1. intermetallic Zr2V3Al in R-3m, tin incorporated on the aluminum sublattice, sublattice concentration 1/4: DFT-r2SCAN density of states N(E) averaged over approximately EF ± 0.4 eV 1.459 states/eV per atom
2. lithium europium oxide (LiEuO2) in Pnma, (1 0 0)-oriented surface, 5.6 Å thick film: DFT-HSE06 maximum site-projected spin moment 5.939 μ_B
3. Ba2SrAu in P4/mmm, La substituting for Ba, 1 in 16: DFT-PBEsol substitution energy E_sub 0.24 eV
4. Ag2CdZn3Ga2S8 in P1, boron incorporated on the zinc sublattice (site 3 of 3), sublattice concentration 1/6: DFT-PBEsol lattice parameter along the a axis 6.336 Å, b-axis lattice constant 6.590 Å, c lattice constant 7.782 Å, ⟨dNN⟩ (dopant site, 4-fold coordination) 1.960 Å, ΔV_atom/V_atom -2.002 %
5. intermetallic Nb2VAu in P4/mmm, (1 1 0)-oriented surface, 9.1 Å thick film: r2SCAN+SOC density of states N(E) averaged over approximately EF ± 0.2 eV 0.921 states/eV per atom
6. BaGaAl in P3m1, neutral Al vacancy, 54-atom cell: DFT-HSE06 density of states N(E) averaged over approximately EF ± 0.4 eV 0.482 states/eV per atom
7. Zn4Cd6SeSTe8 in P1: mBEEF harmonic mean of the directional hole effective masses 0.246 m0
8. Ca4Tl4S4Br3Cl in R3m: DFT-HSE06 calculated bandgap 3.14 eV
9. intermetallic Mn3Co3Ni4 in P4mm: mBEEF density of states N(E) averaged over approximately EF ± 0.4 eV 0.796 states/eV per atom, near-EF spin polarization -37.13 %, maximum site-projected spin moment 3.480 μ_B
10. Pt5Se8Te2 in P3m1, I substituting for Se (site 2 of 8), 1 in 32: DFT-r2SCAN density of states N(E) averaged over approximately EF ± 0.4 eV 0.325 states/eV per atom
11. scandium manganese gallium carbide (Sc2Mn2Ga2C) in C2/m, (1 0 0)-oriented surface, 13.0 Å thick film: r2SCAN+rVV10 maximum site-projected spin moment 3.673 μ_B
12. intermetallic Y2ScGa9 in P4/mmm, neutral missing gallium atom (site 1 of 4), 24-atom cell, chemical potentials of the pure elements: DFT-PBEsol formation enthalpy 1.13 eV
13. Ga8PAs6Sb in Pm, neutral phosphorus-on-gallium antisite defect (site 7 of 8), 32-atom cell, chemical potentials of the pure elements: SCAN+rVV10 (remark: doubtful: it includes the strain energy of another functional's geometry) formation enthalpy 2.33 eV
14. rubidium tin indium chloride (RbSnInCl6) in P312: PET-OMAD-S (machine-learned potential) lowest q = 0 optical phonon frequency ν_opt (minus sign if imaginary) -31.61 cm-1
15. ScPt6In in P4/mmm, Cd substituting for In, 1 in 4: MACE-MPA-0 (machine-learned potential) substitution energy E_sub 0.75 eV
16. MnS2, sheet: DFT-PBEsol E_vac − E_VBM 5.74 eV
17. tetragonal Mg2TiO4, iron incorporated on the titanium sublattice, sublattice concentration 1/4: DFT-PBEsol calculated maximum gap around the Fermi energy 0.847 eV, calculated E_LUMO − E_HOMO 0.038 eV
18. intermetallic LaY3In2, (110)-cut slab, t_film ≈ 9 Å, surface ∥ parent {10-10}_hex, Ga replacing the outermost In: DFT-PBEsol work function φ 3.52 eV
19. CdZn2O3 in I-4m2, (100) surface, 5.0 Å film: DFT-r2SCAN E_surf 1.08 J/m²
20. Y6RuIn2 in P-62m, neutral In-on-Ru antisite, 54-atom cell: vdW-DF3-opt1 density of states N(E) averaged over approximately EF ± 0.4 eV 1.282 states/eV per atom
21. ordered Rb0.4Na0.6Br in C2/m, (0 1 0)-oriented surface, 4.5 Å thick film: BEEF-vdW E_vac − E_VBM 6.08 eV
22. magnesium lead fluoride (MgPbF6) in R-3, bismuth incorporated on the lead sublattice, sublattice concentration 1/4: DFT-PBEsol substitution energy E_sub -0.34 eV
23. intermetallic Cu2Ni4Pd in Cm: MACE-MPA-0 (machine-learned potential) heat of formation 0.03 eV atom⁻¹
24. HfTe5 in Cm, sheet, 3 layers: DFT (LDA) density of states N(E) averaged over approximately EF ± 0.2 eV 0.046 states/eV per atom